Crystal; Space group; Theory; Remark; Energy of mixing from V6NiP and V6CuP in the P3 structure [meV/atom]
V18CuNi2P3; P3; DFT-HSE06; doubtful: it includes the strain energy of another functional's geometry; -0.861